Computed values

With DFT-PBE, we obtain for orthorhombic WHfO5 (Pmn2_1, #31) an electron effective mass of 0.74 m₀.
With DFT (LDA), we obtain for rhombohedral AlLaO3 (R-3c, #167) (+1% equibiaxial strain in (11-20)) an electron effective mass of 0.56 m₀.